ordered InSe0.5S0.5 (space group R3m), 2D form, 1L nanosheet by PBE+D3(BJ) -> cleavage energy 0.30 J m⁻²
LuAl3 (space group P63/mmc) by PBEsol -> V/N 18.1 Å³ per atom
Na2MnN2(11-20) (space group P-3m1), film thickness 8.9 Å by PBEsol -> average nearest-neighbour interatomic distance 2.004 angstrom, film thickness (nucleus to nucleus) 9.189 angstrom, shortest nearest-neighbor distance 1.649 angstrom
Na2CdS2 (space group Ibam) by PBEsol -> mean electronic dielectric constant ε∞ 4.603, n_avg (long-wavelength limit, mean over directions) 2.146
Li2AuNiO4(100) (space group I-4m2), film thickness 6.5 Å by PBE -> surface formation energy 0.28 J m⁻²
epsilon-cobalt monosilicide(001), film thickness 8.8 Å by rSCAN (remark: doubtful: it includes the strain energy of another functional's geometry) -> surface formation energy 2.05 J m⁻²
fluorite-type PtSn2(111), film thickness 3.8 Å by PBE -> work function Φ 4.10 eV
NaLiBa6N2 (space group P-6m2), neutral interstitial Ba, 30-site supercell by WC -> DOS within ~0.4 eV of EF 0.717 states/eV per atom
AuPt(110) (space group P4/mmm), film thickness 11.9 Å by PBEsol -> DOS within ~0.2 eV of EF 0.917 states/eV per atom
ordered In0.25Ga0.75Sb (space group P-43m), neutral interstitial In, 32-atom cell, chemical potentials of the pure elements by PBEsol (remark: doubtful) -> formation energy 1.52 eV
CaCdI4 (space group P2/m) by PBE+D3(BJ) -> lowest optical-branch frequency at the BZ center (negative for an imaginary mode) 41.55 1/cm
dipalladium silicide (Pd2Si) (space group P-62m), Ge replacing Si (site 1 of 2), 16.7% Ge-doped by PBEsol -> DOS within ~0.4 eV of EF 0.223 states/eV per atom